HfN in Fm-3m, I_i center, I kicks out one N and occupies its site, HI and H2 partial pressures of 1 bar each, neglecting compound formation; PBEsol on rescaled r²SCAN geometries (remark: not checked against measurements; the lowest interstitial has a host atom off its site, which may take a high barrier to reach; the small cell strains the interstitial, raising its energy); log₁₀ solubility of I (I/host atomic ratio) at 100 °C: -194.7; log₁₀ solubility of I (I/host atomic ratio) at 400 °C: -110.1; log₁₀ solubility of I (I/host atomic ratio) at 800 °C: -70.8
PtAl2 in Fm-3m, I_i center, I kicks out one Pt and occupies its site, HI and H2 partial pressures of 1 bar each, neglecting compound formation; r²SCAN+rVV10 on rescaled r²SCAN geometries (remark: not checked against measurements; the lowest interstitial has a host atom off its site, which may take a high barrier to reach; in the undisturbed crystal it would dissolve less, bind to vacancies much more strongly and perhaps move faster); log₁₀ solubility of I (I/host atomic ratio) at 100 °C: -33.6; log₁₀ solubility of I (I/host atomic ratio) at 400 °C: -20.7; log₁₀ solubility of I (I/host atomic ratio) at 800 °C: -14.6